Calculations on CuRh3Ni3 in #176 with DFT-r2SCAN yield an average Bader volume of Ni of 10.8 Å3, an average Bader volume of Rh of 14.5 Å3 and an average Bader volume of Cu of 10.4 Å3.
Calculations on Zn4Cu4Y3 in #71 with DFT-r2SCAN yield an imaginary part of the interband dielectric function at 0.5 eV of 112, an imaginary part of the interband dielectric function at 0.75 eV of 61, an imaginary part of the interband dielectric function at 1 eV of 38, an imaginary part of the interband dielectric function at 1.25 eV of 31, an imaginary part of the interband dielectric function at 1.5 eV of 23 and an imaginary part of the interband dielectric function at 2 eV of 13.
With DFT-r2SCAN, we obtain for IrAsP in #14 a second-order elastic constant C11 of 351 GPa, a second-order elastic constant C12 of 85.2 GPa, a second-order elastic constant C13 of 95.8 GPa, a second-order elastic constant C22 of 443 GPa, a second-order elastic constant C23 of 80.6 GPa and a second-order elastic constant C33 of 377 GPa.
With DFT-HSE06, we obtain for Cu2Rb6O5 in #8 a max abs(m) in Cu atomic spheres of 0.65 Bohr magnetons and a max abs(m) in O atomic spheres of 0.18 Bohr magnetons.
Calculations on Al4Zn2Sr3 in #187 with DFT-r2SCAN yield a Zn 3d electron count per atom (filled states) of 10, a DOS-weighted average of E − E_F over occupied Zn 3d states of -7.30 eV, an Al 3p electron count per atom (filled states) of 2.8 and a DOS-weighted average of E − E_F over occupied Al 3p states of -1.83 eV.
Calculations on Li3TiV3O8 in C2/m with r2SCAN+U yield a density-of-states mass of conduction electrons of 1.8 mₑ, a CB effective density of states at room temperature of 6.3e+19 cm^-3, an energy distance to the next-lowest conduction band with the same spin orientation of 0.39 eV, an energy separation to the opposite-spin conduction band minimum of 0.02 eV, an effective mass of holes of 2.7 mₑ and a density of states effective mass of holes of 2.2 mₑ.
Calculations on BaCu4P10 in R3m with DFT-r2SCAN yield an energy offset between the first and second valence bands of 0.10 eV.
With DFT-r2SCAN, we obtain for CuPdMg6 in #139 an intraband plasma frequency of 6.91 eV, an rms band velocity at the Fermi level of 11.0 ×10⁵ m/s, a resistivity–mean free path product (ρλ) of 11.8 ×10⁻¹⁶ Ω m², a lowest Drude plasma frequency of 6.41 eV, a highest plasma frequency ω_p in any direction of 7.14 eV and a ρλ product along the best axis of 11.0 ×10⁻¹⁶ Ω m².
Calculations on NbAgFr2S4 in #70 with r2SCAN+rVV10 yield a size of the Nb NMR quadrupolar coupling C_Q of 8.09 MHz, a highest-frequency Nb NQR line of 1.35 MHz, a principal component of the electric field gradient at the sulfur site of 4.35 ×10²¹ V/m², a sulfur electric field gradient (EFG) asymmetry parameter of 0.41, a size of the S NMR quadrupolar coupling C_Q of 7.31 MHz and a highest-frequency S NQR line of 3.75 MHz.
Calculations on VMo2Cr in P4/mmm with DFT-r2SCAN yield an average net Bader charge per V atom of 0.68 e, an average net Bader charge per Mo atom of -0.40 e and an average net Bader charge per Cr atom of 0.12 e.
Calculations on InZn3Zr2 in #69 with DFT-r2SCAN yield a volume of 18 Å³/atom.
With DFT-r2SCAN, we obtain for YTm3Li4Se8 in #166 a NN Li–Se separation of 2.81 angstrom, a NN Tm–Se separation of 2.82 angstrom and a NN Y–Se separation of 2.85 angstrom.
Calculations on Lu2C3N6 in #155 with DFT-r2SCAN yield an average electron effective mass of 1.90 mₑ.
With DFT-HSE06, we obtain for Hg2MgRb3F9 in #164 a computed bandgap of 3.8 eV.
Calculations on AlTaY in #129 with DFT-r2SCAN yield an unscreened Drude plasma frequency ħω_p of 3.38 eV, a minimum unscreened ħω_p over polarizations of 1.51 eV, an energy of the lowest-lying plasmon of 15.37 eV, a −Re(ε)/Im(ε) at a wavelength of 633 nm of 0.08, a solar absorptance of an opaque sample of 45 % and a visible light transmittance of a 10 nm film of 29 %.
Calculations on C10H8BCl2N2 in #2 with r2SCAN+rVV10 yield an average Bader volume of C of 10.3 Å3, an average Bader volume of H of 6.4 Å3, an average Bader volume of B of 2.0 Å3, an average Bader volume of N of 11.6 Å3 and an average Bader volume of Cl of 31.8 Å3.